Task: estimate the DFT (PBEsol) result for the band of the skeletal bend at N bonded to two C and Sn (mixed with the Sn-N stretch of N bonded to two C and Sn; skeletal bend at Sn bonded to three N and O; one mode per cell) at the reacting site after the step O-SiMe3* + Sn(NMe2)4 → O-Sn(NMe2)3* + SiMe3(NMe2) (earlier: SiMe3(NMe2) binds at O-H and loses NMe2 as HNMe2) on α-cristobalite SiO2(101) with 4.9 single silanols per nm² (1.6 nm² cell) (remark: not checked against measurements; the product may have lower forms).
Answer: infrared intensity I⊥ (per cell, field perpendicular to the surface plane) 0.3 km/mol